Calculated properties

L12 Rh3V, uniaxial strain ε = -2.4% along [001]; PBEsol; calculated VBM–CBM gap: 0.00 eV
BHS (No. 11); evGW@r²SCAN; calculated VBM–CBM gap: 6.05 eV